First-principles data

VLi2O2F2 (Cm) / r²SCAN+U / minimum V–O interatomic distance: 1.65 Å / minimum Li–F interatomic distance: 1.84 Å
U3Tl2NaSe8 (R3m) / r²SCAN+rVV10 / minimum U–Se interatomic distance: 2.78 Å / minimum Na–Se interatomic distance: 2.92 Å / minimum Tl–Se interatomic distance: 3.00 Å
NiHgBaF6 (P-31c) / r²SCAN+U / minimum Ni–F interatomic distance: 2.01 Å / minimum Hg–F interatomic distance: 2.30 Å / minimum Ba–F interatomic distance: 2.61 Å
Ti4Sc3 (P63/m) / DFT-r2SCAN / Ti–Ti nearest-neighbor distance: 2.93 Å / minimum Sc–Ti interatomic distance: 2.95 Å
La2Ni2O5 (P42/m) / r²SCAN+U / minimum Ni–O interatomic distance: 1.90 Å / minimum La–O interatomic distance: 2.35 Å
Sc10B2Br15 (P-1) / DFT-r2SCAN / minimum Sc–B interatomic distance: 2.31 Å / minimum Sc–Br interatomic distance: 2.66 Å
C19H13ClN2 (P-1) / r²SCAN+rVV10 / minimum C–H interatomic distance: 1.08 Å / minimum C–N interatomic distance: 1.16 Å / C–C nearest-neighbor distance: 1.39 Å / minimum C–Cl interatomic distance: 1.74 Å
Mn2MgS4 (Imma) / DFT-r2SCAN / minimum Mn–S interatomic distance: 2.38 Å / minimum Mg–S interatomic distance: 2.56 Å
Ga3ZnCu4Sr2 (P-4m2) / DFT-r2SCAN / minimum Cu–Ga interatomic distance: 2.47 Å / minimum Cu–Zn interatomic distance: 2.51 Å / minimum Sr–Cu interatomic distance: 3.27 Å
Ba3In4Ge4 (Immm) / DFT-r2SCAN / Ge–Ge nearest-neighbor distance: 2.60 Å / minimum In–Ge interatomic distance: 2.87 Å / minimum Ba–Ge interatomic distance: 3.38 Å
CdInSnBr5 (C2/c) / r²SCAN+rVV10 / minimum Cd–Br interatomic distance: 2.61 Å / minimum Sn–Br interatomic distance: 2.88 Å / minimum In–Br interatomic distance: 3.09 Å
AuLa3C (P21/m) / DFT-r2SCAN / minimum La–C interatomic distance: 2.55 Å / minimum La–Au interatomic distance: 3.11 Å